Calculated properties

wurtzite gallium nitride [P63mc], (Mn_Ga + Vac_Ga) complex, charge +2, spin 5/2, about Cs symmetry, nucleus: Ga with 4 N at 1.93 to 1.95 Å, 6.11 Å from the atom with the most spin, mean of 2 alike / HSE06 (remark: a state with opposed spins is lower; the ground state is unsure; the isotropic part lacks core polarization) / A_iso(⁶⁹Ga): -20.3 MHz / dipolar hyperfine coupling T(⁶⁹Ga) (A∥ = A_iso + 2T): -0.21 MHz